Within r2SCAN, the (100) surface of K2SnTe5 (I4/mcm) is found to have an ionization potential of 5.07 eV.